Simulation summary

Crystal; Case; Functional; Remark; Fermi level above the monoclinic HfO₂ VBM at which charge states +1 and -1 have equal formation energy [eV]; Depth of the +1/-1 charge transition level (CTL) below the CB edge of monoclinic HfO₂ [eV]; (+1/-1) charge transition level above the a-SiO₂ VBM [eV]; CTL (+1/-1) depth below the a-SiO₂ CBM [eV]
Y on Hf's site near the interface of monoclinic HfO2(001) on amorphous SiO2; 0.9 Å into the monoclinic HfO₂ layer from interface 2, 7-fold coordinated by O; HSE; "one site in one model; this method missed its lab check"; 1.50; 4.18; 2.11; 5.36